First-principles data

compound & space group & theory & result \\
\hline
SnSiGe$_{3}$ & C2/m & PET-OMAD-S (machine-learned potential) & G$_{H}$ 32.43 GPa; Hill Young's modulus E$_{H}$ 82.72 GPa; frequency of the highest optical mode at Γ in the computed cell 435.4 cm-1; mixing enthalpy with respect to C2/m SnSi$_{4}$ and C2/m SnGe$_{4}$ 0.579 meV atom⁻¹; Hill-averaged Poisson ratio 0.275; empirically predicted hardness H$_{V}$ 4.897 GPa \\
VZn2Al & P4/mmm & PET-OMAD-S (machine-learned potential) & G$_{H}$ 79.06 GPa; Hill Young's modulus E$_{H}$ 197.2 GPa; elastic stiffness c11 219.7 GPa; elastic stiffness c12 80.80 GPa; elastic stiffness c13 86.36 GPa; elastic stiffness c33 222.9 GPa \\
LaLuS$_{2}$ & R3m & PET-OMat-S (machine-learned potential) & G$_{H}$ 49.79 GPa; Hill Young's modulus E$_{H}$ 124.5 GPa; elastic stiffness c11 137.1 GPa; elastic stiffness c12 49.05 GPa; elastic stiffness c13 58.41 GPa; elastic stiffness c33 142.7 GPa \\
Sr2CdSe3 & Immm & MACE-MPA-0 (machine-learned potential) & G$_{H}$ 17.53 GPa; Hill Young's modulus E$_{H}$ 46.67 GPa; Hill-averaged Poisson ratio 0.332; longitudinal sound velocity v$_{l}$ (polycrystalline) 3.721 km s⁻¹; polycrystalline transverse sound velocity 1.867 km s⁻¹; Debye temperature Θ$_{D}$ from the average sound velocity 203.2 K \\
LaZn$_{2}$GaAl & Imm2 & MACE-MPA-0 (machine-learned potential) & G$_{H}$ 44.72 GPa; Hill Young's modulus E$_{H}$ 110.8 GPa; Hill-averaged Poisson ratio 0.239; longitudinal sound velocity v$_{l}$ (polycrystalline) 4.640 km s⁻¹; polycrystalline transverse sound velocity 2.719 km s⁻¹; Debye temperature Θ$_{D}$ from the average sound velocity 330.0 K \\
BaAg$_{2}$HfS$_{4}$ & I222 & PET-OMat-S+D3(BJ) (machine-learned potential) & G$_{H}$ 11.15 GPa; Hill Young's modulus E$_{H}$ 30.68 GPa; frequency of the highest optical mode at Γ in the computed cell 362.3 cm-1; Hill-averaged Poisson ratio 0.376; longitudinal sound velocity v$_{l}$ (polycrystalline) 3.159 km s⁻¹; polycrystalline transverse sound velocity 1.410 km s⁻¹ \\
HfGeO$_{4}$ (hafnium germanate) & Pmn2$_{1}$ & PET-OMat-S (machine-learned potential) & G$_{H}$ 111.5 GPa; Hill Young's modulus E$_{H}$ 283.4 GPa; Hill-averaged Poisson ratio 0.271; longitudinal sound velocity v$_{l}$ (polycrystalline) 6.761 km s⁻¹; polycrystalline transverse sound velocity 3.788 km s⁻¹; Debye temperature Θ$_{D}$ from the average sound velocity 560.6 K \\
Fe$_{4}$SiGe$_{3}$ & Im-3m & HSE06 & G$_{H}$ 40.95 GPa; Hill Young's modulus E$_{H}$ 116.0 GPa; frequency of the highest optical mode at Γ in the computed cell 342.1 cm-1; mixing enthalpy with respect to Pm-3m FeSi and Pm-3m FeGe 32.61 meV atom⁻¹; Hill-averaged Poisson ratio 0.416; longitudinal sound velocity v$_{l}$ (polycrystalline) 5.697 km s⁻¹ \\
HgZn4Se4Te & Imm2 & Stillinger-Weber (force field) & G$_{H}$ 24.91 GPa; Hill Young's modulus E$_{H}$ 66.22 GPa; Hill-averaged Poisson ratio 0.329; longitudinal sound velocity v$_{l}$ (polycrystalline) 4.019 km s⁻¹; polycrystalline transverse sound velocity 2.027 km s⁻¹; Debye temperature Θ$_{D}$ from the average sound velocity 232.0 K \\
Ti2ZrMoN4 & P-6m2 & PET-OMAD-S (machine-learned potential) & G$_{H}$ 143.8 GPa; Hill Young's modulus E$_{H}$ 366.0 GPa; elastic stiffness c11 445.7 GPa; elastic stiffness c12 131.2 GPa; elastic stiffness c13 183.5 GPa; elastic stiffness c33 550.6 GPa \\
AgCuSn & Imm2 & PET-OMat-S (machine-learned potential) & G$_{H}$ 13.84 GPa; Hill Young's modulus E$_{H}$ 39.17 GPa; Hill-averaged Poisson ratio 0.415; longitudinal sound velocity v$_{l}$ (polycrystalline) 3.281 km s⁻¹; polycrystalline transverse sound velocity 1.252 km s⁻¹; Debye temperature Θ$_{D}$ from the average sound velocity 160.8 K \\
RuCd2 & P4/mmm & HSE06 & G$_{H}$ 40.05 GPa; Hill Young's modulus E$_{H}$ 104.7 GPa; elastic stiffness c11 169.0 GPa; elastic stiffness c12 17.35 GPa; elastic stiffness c13 71.90 GPa; elastic stiffness c33 165.2 GPa \\
Y$_{2}$S$_{2}$Se & Immm & LDA & G$_{H}$ 27.41 GPa; Hill Young's modulus E$_{H}$ 70.97 GPa; Hill-averaged Poisson ratio 0.295; longitudinal sound velocity v$_{l}$ (polycrystalline) 4.781 km s⁻¹; polycrystalline transverse sound velocity 2.580 km s⁻¹ \\
RbNaTe & P4/nmm & PBEsol & G$_{H}$ 9.05 GPa; Hill Young's modulus E$_{H}$ 23.12 GPa; elastic stiffness c11 32.08 GPa; elastic stiffness c12 6.32 GPa; elastic stiffness c13 13.23 GPa \\
Sr4ZnTl & P4/mmm & MACE-MPA-0 (machine-learned potential) & G$_{H}$ 12.81 GPa; Hill Young's modulus E$_{H}$ 31.85 GPa; elastic stiffness c11 42.54 GPa; elastic stiffness c12 7.55 GPa; elastic stiffness c13 14.04 GPa; elastic stiffness c33 30.50 GPa \\
Mo$_{8}$Pd & I4/mmm & PET-MAD-S 1.6 (machine-learned potential) & G$_{H}$ 76.18 GPa; Hill Young's modulus E$_{H}$ 202.0 GPa; elastic stiffness c11 290.4 GPa; elastic stiffness c12 150.4 GPa; elastic stiffness c13 128.6 GPa; elastic stiffness c33 343.0 GPa \\
Fr2RbBiH6 & Fm-3m & PET-MAD-S 1.6 (machine-learned potential) & G$_{H}$ 10.41 GPa; Hill Young's modulus E$_{H}$ 26.10 GPa; elastic stiffness c11 35.00 GPa; elastic stiffness c12 9.01 GPa; elastic stiffness c44 8.96 GPa; frequency of the highest optical mode at Γ in the computed cell 1276 cm-1 \\
ZrAgSn & F-43m & PET-OMat-S (machine-learned potential) & G$_{H}$ 31.68 GPa; Hill Young's modulus E$_{H}$ 85.24 GPa; elastic stiffness c11 119.7 GPa; elastic stiffness c12 77.93 GPa; elastic stiffness c44 41.92 GPa; Hill-averaged Poisson ratio 0.345 \\
YSc$_{2}$InN$_{4}$ & R3m & MACE-MPA-0+D3(BJ) (machine-learned potential) & G$_{H}$ 123.4 GPa; Hill Young's modulus E$_{H}$ 302.5 GPa; elastic stiffness c11 372.5 GPa; elastic stiffness c12 109.7 GPa; elastic stiffness c13 92.94 GPa; elastic stiffness c33 324.3 GPa \\
NaTlFe$_{2}$S$_{4}$ & C2 & PBEsol & G$_{H}$ 9.87 GPa; Hill Young's modulus E$_{H}$ 26.61 GPa; maximum atom-resolved spin moment 2.266 Bohr magnetons; Hill-averaged Poisson ratio 0.348; longitudinal sound velocity v$_{l}$ (polycrystalline) 3.031 km s⁻¹; polycrystalline transverse sound velocity 1.462 km s⁻¹ \\
MgGa$_{4}$P$_{4}$S & R3m & PET-MAD-S 1.6 (machine-learned potential) & G$_{H}$ 40.74 GPa; Hill Young's modulus E$_{H}$ 103.1 GPa; elastic stiffness c11 141.0 GPa; elastic stiffness c12 44.07 GPa; elastic stiffness c13 34.82 GPa; elastic stiffness c33 150.9 GPa \\
B2NP & P-4m2 & PBEsol & G$_{H}$ 214.6 GPa; Hill Young's modulus E$_{H}$ 491.8 GPa; elastic stiffness c11 515.3 GPa; elastic stiffness c12 39.94 GPa; elastic stiffness c13 118.2 GPa \\
BeHg$_{4}$Se$_{5}$ & I-4 & PET-OMat-S+D3(BJ) (machine-learned potential) & G$_{H}$ 17.49 GPa; Hill Young's modulus E$_{H}$ 47.23 GPa; elastic stiffness c11 70.10 GPa; elastic stiffness c12 39.86 GPa; elastic stiffness c13 46.34 GPa; elastic stiffness c33 68.05 GPa \\
Fe$_{5}$Ge & Cmmm & PET-OMat-S (machine-learned potential) & G$_{H}$ 63.13 GPa; Hill Young's modulus E$_{H}$ 162.6 GPa; Hill-averaged Poisson ratio 0.288; longitudinal sound velocity v$_{l}$ (polycrystalline) 5.069 km s⁻¹; polycrystalline transverse sound velocity 2.765 km s⁻¹; Debye temperature Θ$_{D}$ from the average sound velocity 403.4 K \\
MgTaIrZn & F-43m & PBEsol & G$_{H}$ 62.69 GPa; Hill Young's modulus E$_{H}$ 168.3 GPa; elastic stiffness c11 213.9 GPa; elastic stiffness c12 159.9 GPa; elastic stiffness c44 108.9 GPa; Hill-averaged Poisson ratio 0.342 \\
Ba$_{2}$InAlO$_{5}$ & Imma & r2SCAN & G$_{H}$ 60.01 GPa; Hill Young's modulus E$_{H}$ 153.2 GPa; frequency of the highest optical mode at Γ in the computed cell 817.7 cm-1; Hill-averaged Poisson ratio 0.276; longitudinal sound velocity v$_{l}$ (polycrystalline) 5.697 km s⁻¹; polycrystalline transverse sound velocity 3.167 km s⁻¹ \\
Au$_{2}$SbTe & P-6m2 & MACE-MPA-0 (machine-learned potential) & G$_{H}$ 11.95 GPa; Hill Young's modulus E$_{H}$ 34.31 GPa; elastic stiffness c11 104.1 GPa; elastic stiffness c12 82.77 GPa; elastic stiffness c13 80.46 GPa; elastic stiffness c33 102.7 GPa \\
Y$_{2}$TaNbO$_{8}$ & P2 & SevenNet-0+D3(BJ) (machine-learned potential) & G$_{H}$ 63.21 GPa; Hill Young's modulus E$_{H}$ 165.3 GPa; frequency of the highest optical mode at Γ in the computed cell 782.3 cm-1; mixing enthalpy with respect to P2/c YTaO$_{4}$ and P2/c YNbO$_{4}$ 0.740 meV atom⁻¹; Hill-averaged Poisson ratio 0.307; longitudinal sound velocity v$_{l}$ (polycrystalline) 5.929 km s⁻¹ \\
Al2SiTe & I-42d & PET-OMAD-S (machine-learned potential) & G$_{H}$ 26.39 GPa; Hill Young's modulus E$_{H}$ 68.03 GPa; elastic stiffness c11 77.37 GPa; elastic stiffness c12 42.48 GPa; elastic stiffness c13 41.17 GPa; elastic stiffness c33 78.72 GPa \\
CsRbK$_{2}$OI$_{2}$ & I4mm & PET-MAD-S 1.6 (machine-learned potential) & G$_{H}$ 7.86 GPa; Hill Young's modulus E$_{H}$ 19.53 GPa; elastic stiffness c11 27.13 GPa; elastic stiffness c12 9.90 GPa; elastic stiffness c13 4.71 GPa; elastic stiffness c33 22.27 GPa \\
HfThCl8 & I-4m2 & PET-OMat-S (machine-learned potential) & G$_{H}$ 17.14 GPa; Hill Young's modulus E$_{H}$ 44.11 GPa; frequency of the highest optical mode at Γ in the computed cell 333.0 cm-1; Hill-averaged Poisson ratio 0.287; longitudinal sound velocity v$_{l}$ (polycrystalline) 3.590 km s⁻¹; polycrystalline transverse sound velocity 1.962 km s⁻¹ \\
AuGaSe2 & P42/m & PET-OMat-S (machine-learned potential) & G$_{H}$ 3.82 GPa; Hill Young's modulus E$_{H}$ 9.60 GPa; elastic stiffness c11 12.58 GPa; elastic stiffness c12 -2.67 GPa; elastic stiffness c13 3.55 GPa; elastic stiffness c33 39.71 GPa \\